Simulation summary

1. Sn-doped tetragonal Hf₀.₅Zr₀.₅O₂ (P42/nmc) with 6.25% of the cation sites substituted, stress-free, one quasi-random Hf15Zr15Sn2O64 cell: HSE06 (remark: not checked against measurements; the tetragonal cell is distorted, and is tetragonal only on average) mean electronic dielectric constant 4.53
2. polar orthorhombic (Pca21) ZrO2 with La on 3.12% of the cation sites, Gd on 3.12% of the cation sites and compensating vacancies on 1.56% of the O sites, stress-free, one quasi-random Zr30LaGdO63 cell: HSE06 (remark: not checked against measurements) mean electronic dielectric constant 4.64
3. tetragonal (P42/nmc) ZrO2 with Pb on 9.38% of the cation sites and compensating vacancies on 4.69% of the O sites, stress-free, one quasi-random Zr29Pb3O61 cell: r2SCAN (remark: not checked against measurements; the tetragonal cell is distorted, and is tetragonal only on average) mean electronic dielectric constant 5.19
4. cation–anion codoped Pca2₁ HfO₂ (V on 6.25% of cation sites, N on 3.12% of anion sites), stress-free, one quasi-random Hf30V2O62N2 cell: PBEsol (remark: not checked against measurements) mean electronic dielectric constant 5.40
5. Sn-doped monoclinic ZrO₂ (P21/c) with 18.8% of cation sites substituted, stress-free, one quasi-random Zr26Sn6O64 cell: LDA (remark: not checked against measurements) mean electronic dielectric constant 5.22
6. Gd,Sc-codoped t-Hf₀.₅Zr₀.₅O₂ (P42/nmc) with 3.12% Gd and 3.12% Sc on the cation sublattice and 1.56% of O sites vacant for charge compensation, stress-free, one quasi-random Hf15Zr15GdScO63 cell: r²SCAN+rVV10 (remark: not checked against measurements) mean electronic dielectric constant 4.89
7. Al,Gd-codoped t-ZrO₂ (P42/nmc) with 3.12% Al and 3.12% Gd on the cation sublattice and 1.56% of O sites vacant for charge compensation, stress-free, one quasi-random Zr30AlGdO63 cell: r²SCAN+rVV10 (remark: not checked against measurements) mean electronic dielectric constant 5.00
8. tetragonal (P42/nmc) ZrO2 with Ba on 3.12% of the cation sites and compensating vacancies on 1.56% of the O sites, clamped to the polar phase's (111) plane at -3% biaxial strain, in its own lowest orientation, one quasi-random Zr31BaO63 cell: LDA (remark: not checked against measurements; the tetragonal cell is distorted, and is tetragonal only on average) mean electronic dielectric constant 5.37
9. tetragonal P42/nmc ZrO₂ with Al and Ta substituting 6.25% and 6.25% of the cations, respectively, stress-free, one quasi-random Zr28Al2Ta2O64 cell: LDA (remark: not checked against measurements; the cell is held, and may deform if free) mean electronic dielectric constant 5.49
10. polar o-ZrO₂ with 9.38% of the cations replaced by Ba and 4.69% of the O sites left vacant as compensation, stress-free, one quasi-random Zr29Ba3O61 cell: LDA (remark: not checked against measurements; the polar phase is strongly distorted) mean electronic dielectric constant 5.35
11. m-HfO₂ (P21/c) with 25 cat.% Zr filling consecutive cation layers one by one along the polar phase's a axis, stress-free, Hf24Zr8O64 cell: PBEsol (remark: not checked against measurements) mean electronic dielectric constant 5.04
12. monoclinic (P21/c) ZrO2 with Gd on 6.25% of the cation sites and Ta on 6.25% of the cation sites, stress-free, one quasi-random Zr28Gd2Ta2O64 cell: HSE06 (remark: not checked against measurements) mean electronic dielectric constant 4.52
13. Al:HfO₂ (polar Pca2_1, 12.5% cation substitution, adjacent cation planes ⊥ a filled in sequence, compensating vacancies on 3.12% of O sites), stress-free, Hf28Al4O62 cell: PBEsol (remark: not checked against measurements) mean electronic dielectric constant 4.85
14. monoclinic HfO₂, space group P21/c, with Lu on 6.25% and Ta on 6.25% of cation sites, stress-free, one quasi-random Hf28Lu2Ta2O64 cell: PBEsol (remark: not checked against measurements) mean electronic dielectric constant 5.00
15. Ho-doped, O-deficient tetragonal Hf₀.₅Zr₀.₅O₂ (P42/nmc) with Ho on 6.25% of cation sites and compensating vacancies on 1.56% of O sites, stress-free, one quasi-random Hf15Zr15Ho2O63 cell: HSE06 (remark: not checked against measurements) mean electronic dielectric constant 4.55
16. polar orthorhombic (Pca21) HfO2 with Si on 12.5% of the cation sites, with the dopants filling adjacent cation planes in turn, normal to the polar phase's a axis, stress-free, Hf28Si4O64 cell: PBEsol (remark: not checked against measurements) mean electronic dielectric constant 5.00
17. Pca21-phase Hf₀.₅Zr₀.₅O₂ doped with 6.25% Al and 6.25% Y (cation-site basis) and containing 3.12% compensating O vacancies (O-site basis), stress-free, one quasi-random Hf14Zr14Al2Y2O62 cell: HSE06 (remark: not checked against measurements) mean electronic dielectric constant 4.40
18. polar o-HfO₂ with 12.5% of the cations replaced by Gd and 3.12% of the O sites left vacant as compensation, stress-free, one quasi-random Hf28Gd4O62 cell: HSE06 (remark: not checked against measurements) mean electronic dielectric constant 4.31
19. Ce-doped tetragonal ZrO₂ (P42/nmc) with 6.25% of the cation sites substituted, stress-free, one quasi-random Zr30Ce2O64 cell: LDA (remark: not checked against measurements) mean electronic dielectric constant 5.76
20. Ba-doped, O-deficient tetragonal Hf₀.₅Zr₀.₅O₂ (P42/nmc) with Ba on 3.12% of cation sites and compensating vacancies on 1.56% of O sites, clamped to the polar phase's (111) plane at -1% biaxial strain, in its own lowest orientation, one quasi-random Zr16Hf15BaO63 cell: r2SCAN (remark: not checked against measurements; the tetragonal cell is distorted, and is tetragonal only on average) mean electronic dielectric constant 4.87
21. monoclinic (P21/c) Hf0.5Zr0.5O2 with Ni on 9.38% of the cation sites and compensating vacancies on 4.69% of the O sites, stress-free, one quasi-random Zr15Hf14Ni3O61 cell: PBEsol (remark: not checked against measurements; the gap is narrow, which makes responses unsure) mean electronic dielectric constant 5.20
22. polar o-HfO₂ with 6.25% of the cations replaced by Yb and 1.56% of the O sites left vacant as compensation, stress-free, one quasi-random Hf30Yb2O63 cell: LDA (remark: not checked against measurements) mean electronic dielectric constant 5.09
23. vacancy-compensated Sr-doped Hf₀.₅Zr₀.₅O₂ (monoclinic, P21/c) with 9.38% Sr on cation sites and 4.69% vacancies on O sites, stress-free, one quasi-random Zr15Hf14Sr3O61 cell: HSE06 (remark: not checked against measurements) mean electronic dielectric constant 4.24
24. tetragonal (P42/nmc) ZrO2 with Mg on 3.12% of the cation sites and compensating vacancies on 1.56% of the O sites, clamped to the polar phase's (111) plane at 0% biaxial strain, in its own lowest orientation, one quasi-random Zr31MgO63 cell: r2SCAN (remark: not checked against measurements) mean electronic dielectric constant 5.00